Computed values

formula & system & functional & remark & trap energy E$_T$ − E$_V$ for the +1/0 transition, with respect to the GaN valence band [eV] \\
\hline
C on N's site with added H near the interface of SiO2 on the polar faces of GaN & 3.9 Å into the GaN from interface 1, the Ga face, (0001), of GaN against SiO2 & TASK & one site in one model; one charge is only metastable; the same calculation in HSE06 missed its lab check & -0.33 \\